crystal & symmetry & functional & remark & bulk modulus K [GPa] \\
\hline
ordered LaAs$_{0.5}$Sb$_{0.5}$ & P4/mmm & PBEsol & - & 63 \\
AgCu$_9$ & Cmmm & EAM (force field) & - & 142 \\
Sc$_2$ZrNiCu$_2$Al$_2$Ga & Amm2 & r2SCAN & - & 119 \\
Cd$_3$Hg$_2$S$_2$Te$_3$ & Cm & PET-OMat-S (machine-learned potential) & - & 39 \\
Be$_4$Sn$_4$P$_6$BiSb & P1 & PBEsol & doubtful: it relaxed to a cell whose proportions differ from the given one's by over 8% & 69 \\
TaV3Ir2Co4 & Amm2 & PET-OMat-S (machine-learned potential) & - & 232 \\
LaAg$_4$Sn & F$\bar{4}$3m & PET-MAD-S 1.6 (machine-learned potential) & - & 74 \\
Hg5SeTe4 & I-4 & Stillinger-Weber (force field) & - & 44 \\